{"formula": "HfSTe", "sg": "P3m1", "case": "sheet, 3 layers", "xc": "PBE+D3(BJ)", "remark": "doubtful", "work function [eV]": 4.80}